DFT results

Calculations on the (0001) surface of Hf6In2N [P-3m1] (5.1 Å film) with HSE yield a computed bandgap energy of 0.00 eV.